According to r2SCAN, SnSiO4 (Cmmm, no. 65) has a lattice parameter along the a axis of 6.251 Å, a cell length b of 6.422 Å and a unit cell dimension c of 2.945 Å.

According to r2SCAN, Hg substituting for Al in MnIr3Al2 (P-3m1) (1 in 12) has a lattice parameter along the a axis of 4.273 Å, a unit cell dimension c of 5.246 Å, an average of the 8 shortest interatomic distances from the doping site of 2.720 Å and a relative change in volume per atom of 1.689 %.